First-principles data

Task: estimate the HSE result for C on Si's site near the interface of SiO2 on 4H-SiC(1-100) (2.0 Å into the 4H-SiC from interface 1, at a site bonded to 4 C) (remark: one site in one model; shallow levels aren't counted).
Answer: favoured charge state with the Fermi energy at the 4H-SiC VBM 1 e and stable charge state at the CBM of 4H-SiC -1 e